S-adsorbed Ni(111) (θ = 14.4 S/nm², initially adsorbate-free surface), 0.62 nm² cell by r2SCAN+rVV10 (remark: a rebuilt layer, which a real surface needn't reach; its electronic state is in doubt; this method missed its lab check on level shifts) => change in work function from the unmodified surface 0.26 eV